Simulation summary

## tetragonal CoFeB₂ (space group I4̄m2, #119), (001) biaxial strain, ε = -1.5%
PBE results
D(E) averaged from about 0.2 eV below to about 0.2 eV above E_F: 0.518 states/eV per atom
DOS spin polarization near E_F: -46.02 %
highest spin moment of any atom: 1.573 Bohr magnetons
strain energy per atom: 5.943 meV/atom
average in-plane stress (σ_xx + σ_yy)/2 (tensile > 0): -7.792 GPa

## BaNi2As2 (space group C2/m), +2.4% biaxial strain in the (001) plane, other dimensions held
PBE results
D(E) averaged from about 0.2 eV below to about 0.2 eV above E_F: 0.708 states/eV per atom

## La3PbC (space group Pm-3m)
PBEsol results
D(E) averaged from about 0.2 eV below to about 0.2 eV above E_F: 0.544 states/eV per atom
Voigt–Reuss–Hill shear modulus: 41.88 GPa
VRH Young's modulus: 103.3 GPa
elastic modulus C11: 132.7 GPa
elastic modulus C12: 30.44 GPa
elastic modulus C44: 36.64 GPa

## orthorhombic NbTa₃C₄ (space group Cmmm, #65)
PBEsol results
D(E) averaged from about 0.2 eV below to about 0.2 eV above E_F: 0.324 states/eV per atom

## tetragonal SnHfTe₄ (space group P4/mmm, #123), P = 1 GPa
LDA results
D(E) averaged from about 0.2 eV below to about 0.2 eV above E_F: 0.629 states/eV per atom

## monoclinic CdFeSb₂S₂ (space group Pm, #6)
LDA results
D(E) averaged from about 0.2 eV below to about 0.2 eV above E_F: 0.629 states/eV per atom

## cubic Laves phase Al₂Lu
WC results
D(E) averaged from about 0.2 eV below to about 0.2 eV above E_F: 0.615 states/eV per atom

## rhombohedral WLuAs₃ (space group R3̄c, #167), P = 8 GPa
WC results
D(E) averaged from about 0.2 eV below to about 0.2 eV above E_F: 0.662 states/eV per atom